Calculated properties

Formula & Symmetry & Method & Result \\
\hline
tetragonal ordered MgSn$_{0.4375}$Ge$_{0.5}$Si$_{0.0625}$P$_{2}$ & #82 & r2SCANh & calculated energy gap including spin-orbit interaction 2.28 eV; mass density 3.17 g/cm^3; E$_{hull}$ (compound itself excluded from the hull) 8 meV atom⁻¹ \\
triclinic Y$_{17}$Bi$_{6}$ScO$_{36}$ & #1 & r2SCANh & calculated energy gap including spin-orbit interaction 3.35 eV; mass density 6.12 g/cm^3; E$_{hull}$ (compound itself excluded from the hull) 108 meV atom⁻¹ \\
La24Ti11GeO60 & Pm & HSE06 & calculated energy gap including spin-orbit interaction 5.11 eV \\
trigonal Ba$_{8}$Bi$_{15}$VO$_{48}$ & #149 & HSE06 & calculated energy gap including spin-orbit interaction 2.61 eV \\
Sr4Ca3Co4Ge(PO4)8 & P1 & r2SCAN+U & calculated energy gap including spin-orbit interaction 3.18 eV \\
B16BiAs8P7 & I-4 & r2SCANh & calculated energy gap including spin-orbit interaction 1.39 eV; mass density 4.77 g/cm^3; E$_{hull}$ (compound itself excluded from the hull) 111 meV atom⁻¹ \\
triclinic ordered Zr$_{0.125}$Ti$_{0.875}$NbSbO$_{6}$ & #1 & r2SCANh & calculated energy gap including spin-orbit interaction 3.32 eV; mass density 5.44 g/cm^3; E$_{hull}$ (compound itself excluded from the hull) 12 meV atom⁻¹ \\
rhombohedral La$_{9}$Al$_{5}$Se$_{21}$ & #146 & HSE06 & calculated energy gap including spin-orbit interaction 2.50 eV; mass density 5.45 g/cm^3; E$_{hull}$ (compound itself excluded from the hull) -14 meV atom⁻¹ \\
triclinic Sr$_{8}$Pt$_{8}$Te$_{8}$SO$_{47}$ & #1 & r2SCANh & calculated energy gap including spin-orbit interaction 3.36 eV; mass density 6.58 g/cm^3; E$_{hull}$ (compound itself excluded from the hull) 67 meV atom⁻¹ \\
monoclinic Mg$_{8}$Cd$_{8}$OSe$_{8}$S$_{7}$ & #8 & HSEsol & calculated energy gap including spin-orbit interaction 1.91 eV; mass density 4.21 g/cm^3; E$_{hull}$ (compound itself excluded from the hull) 114 meV atom⁻¹ \\
monoclinic ordered Lu$_{2}$Hf$_{0.125}$Zr$_{1.875}$O$_{7}$ & #8 & HSE06 & calculated energy gap including spin-orbit interaction 5.80 eV \\
monoclinic Ca$_{8}$TiSn$_{15}$O$_{40}$ & #8 & HSE06 & calculated energy gap including spin-orbit interaction 3.47 eV; mass density 5.14 g/cm^3; E$_{hull}$ (compound itself excluded from the hull) 84 meV atom⁻¹ \\
cubic Sr$_{24}$ZrSn$_{3}$O$_{32}$ & #221 & r2SCANh & calculated energy gap including spin-orbit interaction 4.00 eV; mass density 4.91 g/cm^3; E$_{hull}$ (compound itself excluded from the hull) 28 meV atom⁻¹ \\
monoclinic ordered CaSn$_{1.875}$Si$_{0.125}$O$_{5}$ & #8 & HSE06 & calculated energy gap including spin-orbit interaction 3.20 eV; mass density 5.14 g/cm^3; E$_{hull}$ (compound itself excluded from the hull) 116 meV atom⁻¹ \\
Ag8Ga7SbTe8S8 & P1 & HSEsol & calculated energy gap including spin-orbit interaction 1.51 eV; mass density 5.63 g/cm^3; E$_{hull}$ (compound itself excluded from the hull) 58 meV atom⁻¹ \\
triclinic Ba$_{16}$Te$_{7}$SeO$_{40}$ & #2 & r2SCANh & calculated energy gap including spin-orbit interaction 4.05 eV; mass density 6.36 g/cm^3; E$_{hull}$ (compound itself excluded from the hull) 74 meV atom⁻¹ \\
tetragonal ordered Al$_{2}$Ge$_{0.0625}$Si$_{0.9375}$Te & #81 & HSEsol & calculated energy gap including spin-orbit interaction 1.35 eV; mass density 3.40 g/cm^3; E$_{hull}$ (compound itself excluded from the hull) 39 meV atom⁻¹ \\
monoclinic PbHf$_{7}$(CN$_{2}$)$_{16}$ & #5 & r2SCANh & calculated energy gap including spin-orbit interaction 2.40 eV; mass density 3.87 g/cm^3; E$_{hull}$ (compound itself excluded from the hull) 89 meV atom⁻¹ \\
In31GaSe32S16 & Cm & HSEsol & calculated energy gap including spin-orbit interaction 2.24 eV; mass density 4.23 g/cm^3; E$_{hull}$ (compound itself excluded from the hull) 53 meV atom⁻¹ \\
Mg27TeSe26 & Fm-3m & r2SCANh & calculated energy gap including spin-orbit interaction 2.68 eV; mass density 4.23 g/cm^3; E$_{hull}$ (compound itself excluded from the hull) 19 meV atom⁻¹ \\
triclinic ordered Hg$_{0.125}$Zn$_{1.875}$NbN$_{3}$ & #1 & r2SCANh & calculated energy gap including spin-orbit interaction 2.96 eV; mass density 6.16 g/cm^3; E$_{hull}$ (compound itself excluded from the hull) 44 meV atom⁻¹ \\
monoclinic Mg$_{8}$Hg$_{8}$Cd$_{16}$TeSe$_{31}$ & #8 & HSEsol & calculated energy gap including spin-orbit interaction 1.36 eV; mass density 5.77 g/cm^3; E$_{hull}$ (compound itself excluded from the hull) 19 meV atom⁻¹ \\
triclinic Y$_{12}$Sn$_{5}$S$_{28}$ & #1 & HSE06 & calculated energy gap including spin-orbit interaction 2.47 eV \\
triclinic BiIn$_{24}$Al$_{7}$N$_{32}$ & #1 & HSEsol & calculated energy gap including spin-orbit interaction 1.02 eV; mass density 6.66 g/cm^3; E$_{hull}$ (compound itself excluded from the hull) 88 meV atom⁻¹ \\